{"compound": "Ti₄ZnGaC₂", "space_group": "P-6m2", "method": "r2SCAN", "reflectance (λ = 450 nm) [%]": 49, "reflectance (λ = 550 nm) [%]": 45, "reflectance (λ = 633 nm) [%]": 42, "reflectance (λ = 650 nm) [%]": 41}
{"compound": "La₄AuAsS₂", "space_group": "P2/m", "method": "r2SCAN+rVV10", "reflectance (λ = 450 nm) [%]": 22, "reflectance (λ = 550 nm) [%]": 19, "reflectance (λ = 633 nm) [%]": 27, "reflectance (λ = 650 nm) [%]": 34}
{"compound": "Ca₂In₅Sn", "space_group": "Pbam", "method": "r2SCAN", "reflectance (λ = 450 nm) [%]": 80, "reflectance (λ = 550 nm) [%]": 82, "reflectance (λ = 633 nm) [%]": 82, "reflectance (λ = 650 nm) [%]": 82}
{"compound": "PtGaSn", "space_group": "F-43m", "method": "r2SCAN", "reflectance (λ = 450 nm) [%]": 55, "reflectance (λ = 550 nm) [%]": 48, "reflectance (λ = 633 nm) [%]": 53, "reflectance (λ = 650 nm) [%]": 56}